Simulation summary

PET-MAD predicts that NiLaAsO (102) (space group P4/nmm) has a non-dissociative H2 adsorption energy for structures optimised and evaluated with a machine-learning interatomic potential of -0.11 eV.
PET-MAD gives Fe12Zr2P7 (10-10) (space group P-6) a non-dissociative H2 adsorption energy for structures optimised and evaluated with a machine-learning interatomic potential of -1.03 eV.
PET-MAD gives V5Te4 (20-1) (space group C2/m) a non-dissociative H2 adsorption energy for structures optimised and evaluated with a machine-learning interatomic potential of -0.18 eV.
PET-MAD predicts that Au5Pd4 (301) (space group I4/mmm) has a non-dissociative H2 adsorption energy for structures optimised and evaluated with a machine-learning interatomic potential of -0.31 eV.
PET-MAD gives SnRuSc (001) (space group I4/mmm) a non-dissociative H2 adsorption energy for structures optimised and evaluated with a machine-learning interatomic potential of -0.11 eV.
PET-MAD predicts that CuPt2Zr (001) (space group Pmmn) has a non-dissociative H2 adsorption energy for structures optimised and evaluated with a machine-learning interatomic potential of -0.22 eV.
PET-MAD predicts that GaTa4B (100) (space group P4/mcc) has a non-dissociative H2 adsorption energy for structures optimised and evaluated with a machine-learning interatomic potential of -0.49 eV.
PET-MAD predicts that B2 RhSc (110) (space group Pm-3m) has a non-dissociative H2 adsorption energy for structures optimised and evaluated with a machine-learning interatomic potential of -0.07 eV.